Calculated properties

crystal & space group & theory & clamped-ion dielectric permittivity ε(∞) & lowest optical phonon frequency at Γ [1/cm] & highest Γ-point phonon frequency including LO–TO splitting [1/cm] & average frequency ω$_{avg}$ of the polar lattice vibrations [1/cm] \\
\hline
K$_{2}$Cd(CO$_{3}$)$_{2}$ & R-3m & DFT-r2SCAN & 2.65 & 70 & 1548 & 159 \\